At the RPBE level, Pt3Ag2B (space group Cmcm) (slab: large) (remark: −3.56 eV on another face) shows an OH adsorption energy minus OOH adsorption energy using the RPBE functional of -3.26 eV.